First-principles data

| crystal | system | method | remark | result |
|---|---|---|---|---|
| bulk SnO2 (P42/mnm) in which S substitutes for 3.12 mol% of the O (dopant density 1.7×10²¹ cm⁻³) | periodic array of neutral dopants, at the undoped r2SCAN lattice, site symmetry m, no spin-orbit coupling | LAK on r2SCAN geometries | not checked against measurements; another form is close in energy, and other methods may prefer it | cell volume times rms matrix element of the dopant potential between conduction states separated by 0.82 Å⁻¹ and lying 1.90 eV from the band edge 8 eV Å³ |
| InGaZnO4 (R3m) with [Sn_In] = 4.9×10²⁰ cm⁻³ (4% of all In sites) | crystal with Ga and Zn in separate layers, periodic array of neutral dopants, at the undoped r2SCAN lattice, no spin-orbit coupling | TASK on r2SCAN geometries | not checked against measurements | cell volume times rms matrix element of the dopant potential between conduction states separated by 0.50 Å⁻¹ and lying 0.80 eV from the band edge 100 eV Å³ |